DFT results

| Crystal | System | Theory | Remark | Segregation energy relative to a substitutional site in bulk Mo (negative = favorable segregation) [eV] |
|---|---|---|---|---|
| bcc Mo Σ13 (431)[1̄11] symmetric tilt grain boundary containing Ta | most open Mo substitutional site, solute coverage 1/1.01 nm⁻² | DFT-r2SCAN | this method missed its lab check | -0.21 |